DFT results

water attack on cluster-modeled SiGe (Si(GeH3)3-OH) with Si-O bond rupture in aqueous solution, 3 additional explicit water molecules, pure water, associative mechanism | ωB97M-V/SMD//B3LYP-D4 (remark: this method missed its lab check; the vibrations don't confirm a saddle) | electronic energy of TS1 (Si–O bond formation and H transfer) relative to the separated reactants 34.8 kJ mol⁻¹